Formula  Case  Theory  Remark  Result
polar o-phase (Pca21) Hf0.5Zr0.5O2 (110) film with 8 layers of metal ions and vacuum on both sides  polar direction c, Hf/Zr/Hf/Zr plane sequence, each surface loses 1 O per 37 Å² cell and gains 2 F per O lost  HSE06 on r2SCAN+rVV10 geometries  this method missed its lab check; the k-mesh can miss a band edge  ionization energy from the bulk VBM averaged over both surfaces 9.12 eV
substitutional Nb on the W site in freestanding 2H-WS2 monolayer  -  r2SCAN+rVV10  a lower bound, as the guest's own compounds aren't counted; not checked against measurements  formation energy in charge state 0, W-rich conditions, with Nb in equilibrium with bcc Nb -0.63 eV; formation energy in charge state 0, S-rich conditions, with Nb in equilibrium with bcc Nb -3.18 eV
CH3NC(CH3)NCH2 adsorbed on Al/Sc-terminated Al3Sc(111)  -  RPBE//rev-vdW-DF2  the same calculation in rev-vdW-DF2 missed its lab check  Ead (negative = bound) -1.70 eV; formation energy relative to CH4(g), NH3(g) and H2(g) 5.08 eV
Nb–I pair (neutral atoms, isolated)  lowest state found, impact parameter b = 0, vs. Ecm  scalar-relativistic Hartree-Fock  not checked against measurements  r_min at 1000 eV 0.710 Å; r_min at 3000 eV 0.506 Å
Si(100) 2×1 with both atoms of every dimer bearing one H, after 3.4 HF per nm² have adsorbed  reaction HF(g) → HF(surface, split or whole), 1.18 nm² supercell  r2SCAN+rVV10  this method missed its lab check on metals; a rebuilt layer, which a real surface needn't reach  average reaction energy from zero to this coverage -1.37 eV; mean reaction energy between 2.5 nm⁻² and this coverage -1.35 eV
O-deficient site (V_O) with added S close to the a-Al2O3/a-InGa3Zn2O8 interface  within non-crystalline Al2O3, 0.7 Å from interface no. 1  HISS  one site in one model; a metastable level in HSE06; includes a wider rearrangement of the stack; the same calculation in HSE06 missed its lab check  ε(+1/0) − E_VBM, a-InGa3Zn2O8 1.62 eV
bilayer of WSSe (Se-W-S from the bottom) on MoSSe (S-Mo-Se from the bottom) with its upper layer shifted 1/6 of the cell's long diagonal from AbA AbA stacking  sites lettered from the bottom, anions in capitals, strained to a common lattice, AbA BcB is at 1/3  r2SCAN+rVV10  not checked against measurements  energy measured from that of the AbA BcB registry 38.76 meV per unit cell; vertical separation between the closest atomic planes of neighboring layers 3.642 Å; electrostatic potential difference (vacuum above minus vacuum below) 39.6 mV
heavily hafnium-doped β-Ga2O3 (C2/m) with dopants occupying 4.17% of the gallium sites (1.6×10²¹ atoms/cm³)  periodically repeated neutral dopants, site with 6 O neighbors and point symmetry m, r2SCAN lattice constants of the pristine host, no SOC  TASK on r2SCAN geometries  the same calculation in HSE06 missed its lab check  computed host band gap change from the same number of free electrons alone (jellium countercharge, no dopant atoms) -0.056 eV; shift of the absorption edge to higher energy in the dopant-free host with the same number of extra electrons in jellium 1.247 eV; electron optical mass in the jellium-doped pure host at equal carrier density 0.490 m₀; unscreened ωp of the jellium-compensated pristine host at equal electron concentration 2.11 eV
thermal ALD recipe for CoSi2 that doses cobalt 2,4-pentanedionate (Co(acac)2) and then SiH2Cl2 onto the Si-terminated CoSi2(111) substrate  doses: 10 Pa for 2 s then 100 Pa for 10 s, with 5 s purges, acac: acetylacetonate  a mean-field microkinetic model on r2SCAN+rVV10//rev-vdW-DF2 (worse than guessing on published processes)  this model missed its lab check; growth from the precursor alone may be false; the model has no sink for the precursor's carbon, so any that stays limits growth; the precursor may be bound too weakly, as this method favours another spin; saturation is unsure, as dense layers rebuild the surface; no growth of CoSi2, with solid C favoured; that may be false, as this functional puts deposition too far uphill; not yet steady  net number of Co atoms deposited per unit area per cycle at 300 °C 0.016 atoms/nm²; net number of Si atoms deposited per unit area per cycle at 300 °C 0.016 atoms/nm²
amorphous InGaZnO_x (In/Ga/Zn molar ratio 1/1/4)  Zn atom (with a share of the trapped electrons; neighbours O at 1.96, 2.09 and 2.19 Å; nearest metal Ga at 2.57 Å; 1.72 Å from the defect) at an O vacancy (charge 0; the missing O was bonded to 1 In, 1 Ga and 2 Zn; nearest metals Ga at 1.6 Å, Zn at 1.7 Å, In at 2.4 Å, Zn at 2.6 Å and Zn at 3.3 Å)  DFT-r2SCAN  a learned potential made the glass  gain ΔNs in sphere-integrated s-state occupation, referenced to the same atom in the defect-free system 0.06
the reaction CH2CH* → CH2* + CH* on Ru(10-15)  -  RPBE//rev-vdW-DF2  not checked against measurements  ΔEr (each adsorbed species calculated separately) -0.45 eV
CsCl-type NiAl(110)/6.9 B atoms per nm²/CsCl-type NiAl(110) junction  listed in order from bottom to top, close-packed rows aligned in plane  DFT-r2SCAN  an idealized interface; a lower structure may exist  net Bader charge of the B normalized to interface area -4.6 e/nm²